Calculated properties

Q: What does rev-vdW-DF2 give for HCO adsorbed on O-precovered Mo(110) with 6.2 O atoms per nm² (1.12 nm² cell)?
A: The shortest bond from adsorbate C to surface Mo is 2.14 Å, the shortest bond from adsorbate O to surface Mo is 2.08 Å, the C-H bond length within the adsorbate is 1.10 Å and the C-O bond length within the adsorbate is 1.39 Å.